Pt2Mo-type VNi2 in Immm, (001) surface, 15.0 Å film by LDA (remark: doubtful: it includes the strain energy of another functional's geometry) -> surface energy 3.27 J/m²
As2FeAlO6 in R3m, no. 160 by PBE -> density 4.292 g/cm³, mean distance to the nearest neighbour 1.862 Å, lattice constant a 5.491 Å, lattice constant c 14.61 Å, mean distance from As to its 6 nearest neighbours 2.396 Å
FeCo2Se4 in C2/m, no. 12, (001) surface, 16.1 Å film by PBE -> mean distance to the nearest neighbour 2.308 Å, distance between the film's outermost nuclei 15.06 Å, shortest distance between two atoms 2.205 Å
SiGe in C2/m, no. 12, neutral silicon antisite on the germanium site, under -1% of biaxial strain in the (11-20) plane ({110} on the underlying cubic axes), 36-atom cell by HSEsol -> calculated widest gap near the Fermi level 0.902 eV, calculated gap between filled and empty levels 0.902 eV [experimental value: Si0.5Ge0.5 (alloy, amorphous): optical gap 1.43 eV (film, hydrogenated a-Si,Ge:H, about 50 at.% Ge, magnetron sputtered, Tauc plot)]
2H-tungsten ditelluride, 2D sheet, 1 layer by rev-vdW-DF2 -> ionization potential 4.92 eV
L12 PtNi3 in Pm-3m by MACE-MPA-0 (machine-learned potential) -> formation energy -0.06 eV per atom
Ni3Cd2Sn2 in C2/m, no. 12, (110) surface, 8.0 Å film by PBEsol -> density of states within about 0.2 eV of the Fermi level 0.666 states/eV per atom
Cs4SnPb3Br12 in Im-3m, no. 229 by PET-OMat-S+D3(BJ) (machine-learned potential) (remark: doubtful: the cell and its end members may not have kept one structure) -> energy of mixing from CsPbBr3 and CsSnBr3 in the Pm-3m structure 0.786 meV/atom
gray tin (tin), (111) surface, 11.5 Å film, hydrogen-capped by PBE -> surface energy relative to the bulk and H2 molecules 0.388 J/m²
Pt2GeSi in Pmc2_1, no. 26, (010) surface, 6.0 Å film by PBEsol -> mean distance to the nearest neighbour 2.374 Å, distance between the film's outermost nuclei 4.437 Å, shortest distance between two atoms 2.323 Å
ZrTiN2 in R-3m, no. 166, neutral titanium-site vacancy, 28-atom cell, from the pure elements by PBEsol -> formation energy 3.51 eV
Al5P2As3 in I-4m2, (100) surface, 5.9 Å film by HSE06 -> calculated smallest direct gap 1.120 eV